* Mg2Hg2ZnTe5 (R3m), R3m order with 12% unlike pairs: hybrid DFT (HSE06) calculated VBM–CBM gap 0.92 eV
* Hf3Ir2PdGaAl2 (Amm2): MS-PBEl (remark: doubtful: the k-mesh, or the interpolation on it, may be too coarse) optical constant n at 589 nm 3.637